Simulation summary

| Compound | Symmetry | System | Functional | Longest Sr bond length in the first coordination shell [Å] | Mean transverse strain ε_trans [%] |
|---|---|---|---|---|---|
| SrTiO3 (strontium titanate) | Amm2 | ε_[001] = -3%, uniaxial | PBE | 2.804 | 0.580 |